[hybrid DFT (HSE06)] Li2UGeSe4 (space group P2/m): theoretical smallest direct band-gap energy Eg,dir = 1.60 eV